Compound & Symmetry & System & Method & Remark & Result \\
\hline
GeSbTe3 & P21/m & - & LDA & doubtful & density of electronic states g(E) within roughly 0.2 eV on either side of the Fermi level 0.545 states/eV per atom \\
LiPtGa & P63/mmc & lattice parameters set to ZrPtGa values & MS0 & - & density of electronic states g(E) within roughly 0.2 eV on either side of the Fermi level 0.335 states/eV per atom \\
HfTiTe4 & P2/m & at 3 GPa & HISS+SOC & - & density of electronic states g(E) within roughly 0.2 eV on either side of the Fermi level 0.176 states/eV per atom \\
NbNi2 & Immm & - & r2SCAN & - & density of electronic states g(E) within roughly 0.2 eV on either side of the Fermi level 0.692 states/eV per atom; ⟨vF⟩ 3.763 10⁵ m/s \\
TiSnS3Se & Pm & external pressure of 8 GPa & HSE06+D3(BJ) & - & density of electronic states g(E) within roughly 0.2 eV on either side of the Fermi level 0.072 states/eV per atom \\
Pd2Au3In3 & P-62m & - & HSE06 & - & density of electronic states g(E) within roughly 0.2 eV on either side of the Fermi level 0.173 states/eV per atom; modulus of rigidity (Hill average) 40.37 GPa; Young's modulus (Voigt–Reuss–Hill average) 108.6 GPa; elastic constant C11 184.1 GPa; elastic constant C12 103.9 GPa; elastic constant C13 93.04 GPa \\
Ti2Ge & P-62m & - & optB88-vdW & - & density of electronic states g(E) within roughly 0.2 eV on either side of the Fermi level 0.656 states/eV per atom \\
B3N2As & P3m1 & - & LAK & - & density of electronic states g(E) within roughly 0.2 eV on either side of the Fermi level 0.048 states/eV per atom \\